Computed values

According to PBE0-D3(BJ), gaseous [AlMeCl2]2 has a dipole moment of 0.07 D, a HOMO energy of -8.65 eV, a calculated HOMO-LUMO gap of 7.99 eV, a zero-point energy of 208.0 kJ/mol, a standard entropy at 298 K of 493 J/(mol K) and a harmonic wavenumber of the strongest infrared band of 490 cm-1.
At the scalar-relativistic r2SCAN level, a single gas-phase pair of neutral Ti and Sb atoms (lowest electronic state found, positive if the Sb end is positive) shows a dipole moment (0.6 Å apart) of -3.97 D, a dipole moment (0.7 Å apart) of -2.93 D, a dipole moment (0.8 Å apart) of -2.62 D, a dipole moment (0.9 Å apart) of -3.06 D, a dipole moment (1 Å apart) of -5.36 D and a dipole moment (1.1 Å apart) of -5.01 D.
At the ωB97M-V without VV10//ωB97X-D3(BJ) level, gaseous WF5(NEtMe) (name: (ethylmethylamido)pentafluorotungsten) shows a dipole moment of 5.65 D.
According to ωB97M-V without VV10//ωB97X-D3(BJ), gaseous ZnEt(NEtMe) (name: ethyl(ethylmethylamido)zinc) has a dipole moment of 0.25 D.
At the scalar-relativistic r2SCAN level, a single gas-phase pair of neutral Na and Hf atoms (lowest electronic state found, positive if the Hf end is positive) shows a dipole moment (2 Å apart) of -2.67 D, a dipole moment (2.2 Å apart) of -3.04 D, a dipole moment (2.4 Å apart) of -3.31 D, a dipole moment (2.6 Å apart) of -2.06 D and a dipole moment (2.8 Å apart) of -2.17 D.
According to ωB97M-V without VV10//ωB97X-D3(BJ), gaseous RhCp(cod) (name: (1,5-cyclooctadiene)(cyclopentadienyl)rhodium) has a dipole moment of 0.11 D.
According to ωB97M-V without VV10//ωB97X-D3(BJ), gaseous TiOCl (name: chlorooxotitanium) has a dipole moment of 4.46 D.
At the scalar-relativistic r2SCAN level, an isolated pair of neutral Mn and Ba atoms (lowest electronic state found, positive if the Ba end is positive) shows a dipole moment (1.3 Å apart) of 0.34 D, a dipole moment (1.4 Å apart) of 0.45 D, a dipole moment (1.5 Å apart) of 0.62 D, a dipole moment (1.6 Å apart) of 0.95 D, a dipole moment (1.8 Å apart) of 5.35 D and a dipole moment (2 Å apart) of 5.60 D.
According to ωB97M-V without VV10//ωB97X-D3(BJ), gaseous SnH2(OH)2 (name: dihydridodihydroxotin) has a dipole moment of 0.63 D.
According to ωB97M-V without VV10//ωB97X-D3(BJ), gaseous BH2(NHtBu) (name: (tert-butylamino)borane) has a dipole moment of 2.10 D.
At the scalar-relativistic r2SCAN level, an isolated pair of neutral Sn and Re atoms (lowest electronic state found, positive if the Re end is positive) shows a dipole moment (0.9 Å apart) of 2.12 D, a dipole moment (1 Å apart) of 2.42 D, a dipole moment (1.1 Å apart) of 2.19 D, a dipole moment (1.2 Å apart) of 1.71 D, a dipole moment (1.3 Å apart) of 1.26 D and a dipole moment (1.4 Å apart) of 0.27 D.
At the PBE0-D3(BJ) level, gaseous [Y(SH)3]2 shows a dipole moment of 0.57 D, a HOMO energy of -7.39 eV, a calculated HOMO-LUMO gap of 4.78 eV, a zero-point energy of 145.9 kJ/mol, a standard entropy at 298 K of 571 J/(mol K) and a harmonic wavenumber of the strongest infrared band of 325 cm-1.
According to scalar-relativistic r2SCAN, a single gas-phase pair of neutral Ta and Ir atoms (lowest electronic state found, positive if the Ir end is positive) has a dipole moment (0.45 Å apart) of -1.20 D, a dipole moment (0.5 Å apart) of -1.48 D, a dipole moment (0.6 Å apart) of -1.43 D, a dipole moment (0.7 Å apart) of 0.63 D, a dipole moment (0.8 Å apart) of -1.84 D and a dipole moment (0.9 Å apart) of -2.81 D.
At the scalar-relativistic r2SCAN level, a single gas-phase pair of neutral Te and Hf atoms (lowest electronic state found, positive if the Hf end is positive) shows a dipole moment (0.4 Å apart) of 2.47 D, a dipole moment (0.45 Å apart) of 3.10 D, a dipole moment (0.5 Å apart) of 4.32 D, a dipole moment (0.6 Å apart) of 6.03 D, a dipole moment (0.7 Å apart) of 5.29 D and a dipole moment (0.8 Å apart) of 4.62 D.
According to PBE0-D3(BJ), gaseous Ta(nPr)Cl4 has a dipole moment of 1.82 D, a HOMO energy of -8.36 eV, a calculated HOMO-LUMO gap of 5.20 eV, a zero-point energy of 259.0 kJ/mol, a standard entropy at 298 K of 473 J/(mol K) and a harmonic wavenumber of the strongest infrared band of 364 cm-1.
According to PBE0-D3(BJ), gaseous W(NtBu)2I2 has a dipole moment of 3.69 D, a HOMO energy of -6.94 eV, a calculated HOMO-LUMO gap of 4.58 eV, a zero-point energy of 669.7 kJ/mol, a standard entropy at 298 K of 600 J/(mol K) and a harmonic wavenumber of the strongest infrared band of 1300 cm-1.